Computed values

When BaMg2O7Si2 in C2/c (-2% uniaxial strain along [100]) is calculated with GW (G0W0 from r2SCAN), the calculated smallest direct gap is 7.446 eV.